{"formula": "amorphous ternary oxide containing indium and gallium in a mole ratio of 1 to 5", "case": "Ga atom (bonded to 5 O; 3.26 Å from the defect) at interstitial H (charge -1; as H on metal; nearest metals Ga at 1.6 Å, In at 2.1 Å, Ga at 3.0 Å, Ga at 3.0 Å and Ga at 3.3 Å)", "xc": "LAK on r2SCAN geometries", "remark": "such values missed their lab check; a learned potential made the glass; usually not the lowest form at this charge", "⁷¹Ga C_Q [MHz]": -10.4}
{"formula": "amorphous ternary oxide containing gallium and zinc in a mole ratio of 2 to 1", "case": "Ga atom (bonded to 5 O; to 4 O without the defect; 3.68 Å from the defect) at an O vacancy (charge +2; the missing O was bonded to 2 Ga and 1 Zn; nearest metals Ga at 1.9 Å, Ga at 2.1 Å, Zn at 2.5 Å, Ga at 3.4 Å and Ga at 3.5 Å)", "xc": "HSE06 on r2SCAN geometries", "remark": "such values missed their lab check; a learned potential made the glass; the sign means little, as η is near 1", "⁷¹Ga C_Q [MHz]": 17.6}
{"formula": "amorphous InGaZnO4 quenched at 3 K/ps", "case": "Ga atom (bonded to 4 O; 2.74 Å from the defect) at an O vacancy (charge +2; the missing O was bonded to 3 Ga; nearest metals Ga at 1.6 Å, Ga at 2.1 Å, Ga at 2.7 Å, Ga at 2.7 Å and In at 3.2 Å)", "xc": "r²SCAN", "remark": "such values missed their lab check; a learned potential made the glass; includes a lasting rearrangement of the glass", "⁷¹Ga C_Q [MHz]": 20.9, "η (EFG)": 0.67}
{"formula": "amorphous ternary oxide containing gallium and zinc in a mole ratio of 5 to 1", "case": "Ga atom (bonded to 5 O; 3.95 Å from the defect) at an O vacancy with one H 2.2 Å away (charge -1; as H on metal; the missing O was bonded to 2 Ga and 1 Zn; the metals nearest to the vacant site are Ga at 1.6 Å, Ga at 1.7 Å, Zn at 2.4 Å, Ga at 3.0 Å and Ga at 3.1 Å)", "xc": "r²SCAN", "remark": "such values missed their lab check; a learned potential made the glass; metals trap two of the electrons", "⁷¹Ga C_Q [MHz]": -20.7, "η (EFG)": 0.64}
{"formula": "amorphous ternary oxide containing gallium and zinc in a mole ratio of 1 to 1", "case": "Ga atom (bonded to 4 O; 3.85 Å from the defect) at interstitial H (charge -1; as a hydroxyl; nearest metals Zn at 2.4 Å, Zn at 2.5 Å, Ga at 2.6 Å, Zn at 2.7 Å and Ga at 2.9 Å)", "xc": "HSE06 on r2SCAN geometries", "remark": "such values missed their lab check; a learned potential made the glass; metals trap two of the electrons", "⁷¹Ga C_Q [MHz]": 14.2}
{"formula": "a-InGaZnO (In:Ga:Zn = 4:1:1)", "case": "Ga atom (bonded to 4 O; 3.95 Å from the defect) at an O vacancy (charge 0; the missing O was bonded to 2 In, 1 Ga and 1 Zn; nearest metals Zn at 1.7 Å, Ga at 2.0 Å, In at 2.4 Å, In at 2.6 Å and Ga at 3.2 Å)", "xc": "r²SCAN", "remark": "such values missed their lab check; a learned potential made the glass", "⁷¹Ga C_Q [MHz]": 8.9, "η (EFG)": 0.84}
{"formula": "amorphous ternary oxide containing indium and gallium in a mole ratio of 1 to 2", "case": "Ga atom (bonded to 4 O; 2.84 Å from the defect) at interstitial H (charge -1; as H on metal; nearest metals Ga at 1.5 Å, Ga at 1.9 Å, Ga at 2.8 Å, In at 3.0 Å and Ga at 3.1 Å)", "xc": "r²SCAN", "remark": "such values missed their lab check; a learned potential made the glass; usually not the lowest form at this charge", "⁷¹Ga C_Q [MHz]": 15.9, "η (EFG)": 0.65}
{"formula": "amorphous In-Ga oxide (In:Ga = 1:1)", "case": "Ga atom (bonded to 4 O; 3.06 Å from the defect) at interstitial H (charge -1; as a hydroxyl; nearest metals Ga at 2.6 Å, In at 2.7 Å, In at 2.9 Å, In at 2.9 Å and Ga at 2.9 Å)", "xc": "LAK on r2SCAN geometries", "remark": "such values missed their lab check; a learned potential made the glass; metals trap two of the electrons, and in HSE06 such forms are almost never as stable as charge +1", "⁷¹Ga C_Q [MHz]": -31.5}
{"formula": "amorphous Ga2O3", "case": "Ga atom (bonded to 5 O at 1.86 to 2.15 Å), defect-free, quenched sample 6", "xc": "r2SCAN with semicore states", "remark": "such values missed their lab check; a learned potential made the glass", "⁷¹Ga C_Q [MHz]": -22.3}
{"formula": "a-InGaZnO (In:Ga:Zn = 1:2:1)", "case": "Ga atom (bonded to 5 O at 1.89 to 2.06 Å), non-defective cell, melt-quench realization 8", "xc": "r2SCAN with semicore states", "remark": "such values missed their lab check; a learned potential made the glass", "⁷¹Ga C_Q [MHz]": 9.4}
{"formula": "a-InGaZnO (In:Ga:Zn = 1:4:1)", "case": "Ga atom (bonded to 4 O; 3.55 Å from the defect) at an O vacancy (charge 0; the missing O was bonded to 1 In, 2 Ga and 1 Zn; nearest metals Ga at 1.5 Å, Zn at 1.7 Å, Ga at 2.3 Å, In at 2.3 Å and Ga at 3.5 Å)", "xc": "r²SCAN", "remark": "such values missed their lab check; a learned potential made the glass", "⁷¹Ga C_Q [MHz]": 13.3, "η (EFG)": 0.57}
{"formula": "amorphous In-Ga-Zn oxide (In:Ga:Zn = 1:3:6)", "case": "Ga atom (bonded to 4 O; 2.39 Å from the defect) at interstitial H (charge -1; as a hydroxyl; nearest metals Zn at 2.2 Å, Zn at 2.4 Å, Ga at 2.4 Å, Zn at 2.7 Å and Zn at 2.8 Å)", "xc": "r²SCAN", "remark": "such values missed their lab check; a learned potential made the glass; metals trap two of the electrons, and in HSE06 such forms are almost never as stable as charge +1; includes a lasting rearrangement of the glass", "⁷¹Ga C_Q [MHz]": 18.2, "η (EFG)": 0.62}
{"formula": "a-InGaZnO (In:Ga:Zn = 2:3:1)", "case": "Ga atom (bonded to 5 O; to 4 O without the defect; 3.69 Å from the defect) at an O vacancy with one H 2.9 Å away (charge -1; as H on metal; the missing O was bonded to 2 In and 2 Ga; the metals nearest to the vacant site are Zn at 0.9 Å, In at 2.2 Å, In at 2.4 Å, Ga at 2.6 Å and Zn at 3.4 Å)", "xc": "HSE06 on r2SCAN geometries", "remark": "such values missed their lab check; a learned potential made the glass; metals trap two of the electrons, and in HSE06 such forms are almost never as stable as charge +1", "⁷¹Ga C_Q [MHz]": -26.1}
{"formula": "a-InGaZnO (In:Ga:Zn = 3:1:1)", "case": "Ga atom (bonded to 4 O and 1 H; to 4 O without the defect; 1.79 Å from the defect) at interstitial H (charge -1; as H on metal; nearest metals Zn at 1.6 Å, Ga at 1.8 Å, In at 3.1 Å, In at 3.3 Å and In at 3.3 Å)", "xc": "HSE06 on r2SCAN geometries", "remark": "such values missed their lab check; a learned potential made the glass; usually not the lowest form at this charge", "⁷¹Ga C_Q [MHz]": 16.0}
{"formula": "a-InGaZnO (In:Ga:Zn = 1:1:2)", "case": "Ga atom (bonded to 4 O; 2.91 Å from the defect) at an O vacancy (charge +2; the missing O was bonded to 2 Ga and 1 Zn; nearest metals Zn at 2.6 Å, Ga at 2.9 Å, Ga at 3.0 Å, Zn at 3.1 Å and Zn at 3.2 Å)", "xc": "HSE06 on r2SCAN geometries", "remark": "such values missed their lab check; a learned potential made the glass; includes a lasting rearrangement of the glass", "⁷¹Ga C_Q [MHz]": 36.4}